HSE06 gives barium terbium silver sulfide (BaTbAgS3) (C2/m) a formation energy from the elements of -1.83 eV per atom. RPBE predicts that Sc4P3Se (010) (Cmmm) (remark: on the Sc2PSe side of (010), next to P and Sc) has a RPBE dissociative adsorption energy of N2 (adjacent fragments) of 1.31 eV. r2SCAN gives NaPO2NH (R-3) a Wulff shape elongation of 1.32, an equilibrium crystal shape (ECS) flatness of 1, a percentage of total facet area from the dominant form in the equilibrium morphology of 53 %, a Wulff-averaged surface energy of 0.39 J/m², an E_f of a 5 nm nanoparticle of -1.599 eV per atom and an equilibrium crystal shape (ECS) sphericity Ψ of 0.899. r2SCAN gives the Pd-Al compound Pd13Al2 (C2/m) a formation energy from the elements of -0.35 eV per atom. r²SCAN+rVV10 gives yttrium aluminum sulfide (Y3AlS6) (Cmc21) a total magnetic moment per atom of 0.00 Bohr magnetons per atom. r²SCAN+rVV10 gives the (102) surface of Ga2GeTe (I-42d) a surface energy σ of 0.76 J/m². HSEsol predicts that bismuth indium oxide (BiInO4) (Cmmm) has a total magnetic moment per atom of 0.00 Bohr magnetons per atom. r2SCAN gives strontium copper titanium oxide (Sr7Cu16TiO24) (Cm) a volume per atom of 12.9 Å^3/atom. r2SCAN predicts that the Zr-Au-Ga compound ZrAuGa2 (P4/mmm) has a rigidity modulus of 53 GPa and a Young's modulus E of 139 GPa. r2SCAN gives the (010) surface of Sc-Co-Al compound ScCoAl (Cmcm) a surface energy σ of 1.56 J/m². r2SCAN predicts that the (01-18) surface of Dy-Cu-Ga compound Dy4Cu3Ga (R-3m) has a work function of 3.41 eV. r²SCAN with independent particles and HSE06's gap predicts that Ca3PbSe4 (Pmmm) (gap: HSE06, wavelength: 589, thickness: 500) has a polarization-dependent absorption edge shift of 0.58 eV, an absorption coefficient at 589 nm of 0.00 per μm, a maximum theoretical power conversion efficiency (PCE) of a solar absorber layer 500 nm thick of 10.2 % and a high-frequency dielectric constant ε∞ in the independent-particle approximation of 6.81. HSE06 with spin-orbit coupling predicts that orthorhombic GeS (Pnma) has a minimum direct gap minus fundamental gap from HSE06 with spin-orbit coupling of 0.01 eV and a HSE06 band gap reduction due to spin-orbit coupling of 0.00 eV. HSE06 predicts that chalcopyrite SnBeAs2 has a calculated direct band gap of 1.46 eV. r2SCAN predicts that Gd4Ni2Si2Bi (Pnma) has a largest atom-resolved magnetic moment of 7.20 Bohr magnetons, a magnetic polarization J of 1.71 T, a modulus of the electron spin polarization P(EF) of 86 % and an energetic preference for ferromagnetism over the lowest-lying alternative ordering of 7 meV per magnetic atom. r2SCAN gives the (001) surface of zirconium tantalum nitride (ZrTa2N) (P4/nmm) a surface energy σ of 1.90 J/m².